Simulation summary

With rev-vdW-DF2, we obtain for clean TiN(100) with adsorbed H2Se (adsorbed as the whole molecule, 0.86 per square nanometre) (remark: the program warned about an electronic state) a shortest Se(adsorbate)-Ti(surface) bond length of 2.81 Å.